| Formula | Symmetry | System | measured | Method | Result |
|---|---|---|---|---|---|
| 1T-TaS2 | P-3m1 | - | a = 3.36, c = 5.9 Å (octahedral coordination), density 7.16 g/cm³ (1s, x-ray) | PBE+D3(BJ) | lattice parameter a 3.329 angstrom; cell length c 5.795 angstrom; density ρ 7.317 g/cc; mean nearest-neighbor separation 2.466 angstrom; mean interatomic distance between sulfur and its 3 nearest neighbouring atoms 2.466 angstrom |
| Zr4HfC2N3 | Cm | F atom occupying a C lattice site (site 1 of 2), 1-in-6 replacement | - | PBEsol | lattice parameter a 5.639 angstrom; lattice parameter b 3.259 angstrom; cell length c 13.37 angstrom; mean dopant–neighbour distance over the 6 closest atoms 2.470 angstrom; relative change in volume per atom 0.542 % |